{"compound": "BaZnBO3F", "space_group": "P-6", "system": "point defect Va_{Zn}", "method": "DFT-HSE06", "(-/2-) CTL above the VBM [eV]": 1.71, "(-/2-) CTL below the CBM [eV]": 3.76}
{"compound": "LiSi2N3", "space_group": "Cmc21", "system": "point defect Fe_{Li}", "method": "r²SCAN with HSE06 band edges", "(-/2-) CTL above the VBM [eV]": 5.72, "(-/2-) CTL below the CBM [eV]": 0.78, "(2-/3-) CTL above the VBM [eV]": 5.81, "(2-/3-) CTL below the CBM [eV]": 0.69}
{"compound": "alpha-Si3N4", "space_group": "P31c", "system": "point defect Ge_{Si}, Wyckoff position 6c at (0.08, 0.51, 0)", "method": "DD-RSH-CAM", "(0/2-) CTL above the VBM [eV]": 5.88, "(0/2-) CTL below the CBM [eV]": 1.42}
{"compound": "GaAgSiS4", "space_group": "I-4", "system": "point defect N_{S}", "method": "r²SCAN with HSE06 band edges", "remark": "further charges may be stable", "(0/-) CTL above the VBM [eV]": 0.95, "(0/-) CTL below the CBM [eV]": 2.61}
{"compound": "rock-salt SrTe", "space_group": "Fm-3m", "system": "Li on Sr's site", "method": "r²SCAN+rVV10 with HSE06 band edges", "remark": "further charges may be stable", "(0/-) CTL above the VBM [eV]": 0.31, "(0/-) CTL below the CBM [eV]": 2.14}
{"compound": "AlAs", "system": "Va_{Al}-Te_{As} associate", "method": "DFT-r2SCAN", "(+/0) CTL above the VBM [eV]": 0.12, "(0/-) CTL above the VBM [eV]": 0.57, "(-/2-) CTL above the VBM [eV]": 0.90}
{"compound": "Y2CaS4", "space_group": "Pnma", "system": "point defect Ca_{i}", "method": "DFT-HSE06", "remark": "further charges may be stable", "(2+/+) CTL above the VBM [eV]": 2.34, "(2+/+) CTL below the CBM [eV]": 0.13, "(+/0) CTL above the VBM [eV]": 2.43, "(+/0) CTL below the CBM [eV]": 0.03}
{"compound": "cubic BN", "system": "O_{N}-Mg_{B} associate", "method": "DFT-HSE06", "remark": "at or just beyond a band edge in HSE06", "(0/2-) CTL above the VBM [eV]": 5.92, "(0/2-) CTL below the CBM [eV]": -0.13}